DFT-PBEsol run on H/Si(110) (H-capped everywhere but the reacting site), band of the antisymmetric Si-H stretch of SiH3 bonded to Ge (2 modes per cell) at the reacting site after the step Si2H6(g) → SiH3* + SiH3* (at two bonded surface atoms (bare Ge and bare Ge)), cell covering 1.3 square nanometres (remark: not checked against measurements; the product may have lower forms) finished: absolute IR intensity A per cell (E-field perpendicular to the surface) = 4.8 km/mol
r2SCAN+rVV10 run on α-cristobalite SiO2(101) slab bearing 4.9 single silanols (≡Si-OH) per square nanometer of surface, band of the Si-O stretch of O bonded to Mo and Si (mixed with the Mo-O stretch of O bonded to Mo and Si; motion of the slab's own bonds; one mode per cell) at the reacting site after the step O-H* + MoOCl4 → O-MoOCl3* + HCl, cell covering 1.6 square nanometres (remark: not checked against measurements; the product may have lower forms) finished: absolute IR intensity A per cell (E-field perpendicular to the surface) = 350 km/mol